Simulation summary

r2SCAN gives VCsI3 (P63/mmc) a density of 4.68 g/cc, an energy relative to competing phases of -34 meV atom⁻¹ and an atomization energy per atom of 3.09 eV/atom.